Compound  Space group  Functional  Result
Sr3Mg2Al4  C2/m, #12  r²SCAN  average Sr Bader charge 1.31 e; average Mg Bader charge 1.16 e; average Al Bader charge -1.56 e
MoRu3  P63/mmc, #194  r²SCAN  real part of the dielectric function at 633 nm 6.0; imaginary permittivity ε″ at 633 nm 43
RbK2RhH6  Fm-3m  r²SCAN  CBM effective mass 0.52 m_e
YAgTeS  R-3m  r2SCAN+rVV10  ab-plane hole mass 0.73 m_e; hole effective mass along the c axis 4.4 m_e